First-principles data

- RuSi0.5Al0.5 (space group Pm-3m), random alloy: r2SCAN meta-GGA cell volume per atom 12.7 Å3/atom
- o-hafnium dioxide (space group Pca2₁, no. 29), Y_Hf-Ta_Hf: r2SCAN meta-GGA (remark: some electrons of Ta_Hf–Y_Hf(-5) may be the host's own; Ta_Hf–Y_Hf(-5) may not be converged; some electrons of Ta_Hf(-4) may be the host's own) pair binding energy (energy released on pairing) for Ta_Hf′′′′ + Y_Hf′ → (Ta_Hf-Y_Hf)′′′′′ -0.40 eV
- α-quartz silicon(IV) oxide, P_Si-As_Si: HSE06 hybrid DFT (remark: the host may rearrange around As_Si–P_Si(0)) pair binding energy (energy released on pairing) for As_Si′ + P_Si• → (As_Si-P_Si)× 1.94 eV
- h-BN (space group P63/mmc), C on N's site next to a vacancy of B: HSE06 hybrid DFT (remark: C_N–v_B(+1) can rearrange into a lower defect; C_N–v_B can rearrange into a lower defect) total magnetisation (charge state +1) 1 μB
- CaCu₂S₂ (101̄1) (space group P3̄m1, no. 164), terminated by Cu over S, from the bulk band edges: r2SCAN meta-GGA E_vac − E_VBM 3.96 eV
- InGaO₃ II, N_O center, crystallographic site 2b, atomic coordinates (0, 0, 0.25): HSE06 hybrid DFT (3+/2+) charge transition level above the VBM 0.71 eV, (3+/2+) charge transition level below the CBM 2.56 eV, (0/-) charge transition level above the VBM 2.73 eV, (0/-) charge transition level below the CBM 0.55 eV
- bixbyite In2O3 (space group Ia-3), interstitial N: r2SCAN with HSE06 band edges (remark: further charges may be stable) relaxation energy for electron capture in charge state +3 1.07 eV, average phonon energy for electron capture in charge state +3 79 meV, lower bound on the Huang–Rhys factor S for electron capture in charge state +3 13.5, classical NMP barrier (e⁻ capture, initial charge state +3) 0.06 eV
- gallium mononitride, V_N-Ca_Ga: r2SCAN meta-GGA pair binding energy (energy released on pairing) for Ca_Ga× + V_N•• → (Ca_Ga-V_N)•• 2.09 eV, pair binding energy (energy released on pairing) for Ca_Ga× + V_N• → (Ca_Ga-V_N)• 1.64 eV, pair binding energy (energy released on pairing) for Ca_Ga′ + V_N• → (Ca_Ga-V_N)× 1.41 eV